According to r²SCAN, CoPt2Ni [P2/m] has a net magnetic moment μ of 0.85 μB per atom. According to HSE06, BeMn3Te4 [Cm] has a net magnetic moment μ of 0.00 μB per atom. At the r²SCAN+rVV10 level, Al₂Fe₇ [P3̄m1] shows a net magnetic moment μ of 1.91 μB per atom. At the MN15-L level, MnCs₂Cl₄Br₂ [I4/mmm] shows a net magnetic moment μ of 0.33 μB per atom. At the PBEsol level, Al₂GaFe₃ [P4/mmm] ((001) plane strained biaxially by -1.2%) shows a net magnetic moment μ of 0.34 μB per atom. At the rVV10 level, V₂Se₃Te [P6̄m2] (lattice fixed to that of Mo₂Se₃Te) shows a net magnetic moment μ of 0.32 μB per atom. According to SCAN, inverse Heusler SnRuMn₂ [F4̄3m] has a net magnetic moment μ of 2.00 μB per atom. According to HSE06, NiTiAs [P6₃/mmc] (lattice fixed to that of HfNiAs) has a net magnetic moment μ of 0.07 μB per atom. At the PBEsol level, V3Co6Zn2Ga [Immm] shows a net magnetic moment μ of 0.33 μB per atom. According to AM05, CoNi3 [I4/mmm] has a net magnetic moment μ of 0.87 μB per atom. When CoNi3 (Fm-3m) is measured, the saturation moment per atom is 0.9 μB (extrapolated to 0 K and infinite field, magnetic induction). At the r²SCAN+rVV10 level, MnAu2Ga [Fm-3m] (+2.4% uniaxial strain along [110]) shows a net magnetic moment μ of 1.03 μB per atom. At the LDA level, NbIrCoAl [F-43m] (remark: doubtful: the smearing may have much effect on the result) shows a net magnetic moment μ of 0.40 μB per atom. According to r²SCAN, Ni8AgAu [P2/m] has a net magnetic moment μ of 0.58 μB per atom. According to PBEsol, stannite SnCoAg₂S₄ (+1.6% biaxial (100) strain at constant perpendicular cell length) has a net magnetic moment μ of 0.00 μB per atom. According to r²SCAN, AlFeVMo [P4mm] (remark: doubtful) has a net magnetic moment μ of 0.73 μB per atom. At the PBEsol level, HgMn₃Te₄ [R3m] (remark: not the ground state) shows a net magnetic moment μ of 1.84 μB per atom. According to WC, Pd₅Ni [P6̄2m] has a net magnetic moment μ of 0.42 μB per atom. According to r²SCAN+SOC, GaTi₂LaC [P4/mmm] has a net magnetic moment μ of 0.29 μB per atom. At the mBEEF level, GaCo₄Lu [F4̄3m] shows a net magnetic moment μ of 0.80 μB per atom. According to PBEsol, NiPd₃Fe₂ [C2/m] has a net magnetic moment μ of 1.28 μB per atom. At the r²SCAN+D3(BJ) level, ReTiMoS6 [P3m1] shows a net magnetic moment μ of 0.07 μB per atom. According to HSE06, rutile VO2 [P42/mnm] (+1% uniaxial strain along [110]) has a net magnetic moment μ of 0.33 μB per atom. According to optB88-vdW, AlCuCo [P4/nmm] has a net magnetic moment μ of 0.41 μB per atom. At the rVV10 level, InVSbF₆ [P3] (+2% biaxial (0001) strain at constant perpendicular cell length) shows a net magnetic moment μ of 0.33 μB per atom. At the HSEsol level, CuPt₃Mn₂ [P4/mmm] shows a net magnetic moment μ of 0.00 μB per atom. At the PBEsol level, Ru₃MnSc₂Si₄ [C222] (remark: doubtful: it relaxed to a cell whose proportions differ from the given one's by over 8%) shows a net magnetic moment μ of 0.21 μB per atom. According to HSE06, Mn6Se4TeS [Cm] has a net magnetic moment μ of 2.50 μB per atom. According to PBEsol+SOC, InRh₂Fe [R3̄m] ((0001) plane strained biaxially by -1%) (remark: not the ground state) has a net magnetic moment μ of 0.00 μB per atom. At the r²SCAN level, CuAu-I-type MnIr (ε = +2.25% along [001], all other strain components zero) shows a net magnetic moment μ of 0.00 μB per atom. According to r²SCAN+rVV10, CuCo₂Ni₃ [P3̄m1] has a net magnetic moment μ of 0.99 μB per atom. According to PBEsol, Hf₄Ti [R3̄m] (remark: doubtful) has a net magnetic moment μ of 0.29 μB per atom. According to PBEsol, Li₅Mn [Cmmm] (lattice fixed to that of MnPt₅) has a net magnetic moment μ of 0.60 μB per atom.